crystal  system  functional  remark  free surface segregation energy E_seg (bulk Rh substitutional reference, as-cleaved solute site, exothermic negative) [eV]
Co-doped Σ3 (111)[1-10] symmetric tilt grain boundary of fcc Rh  one impurity atom per 0.75 nm²  r2SCAN  not checked against measurements; the host has moments that may be an artifact  -0.11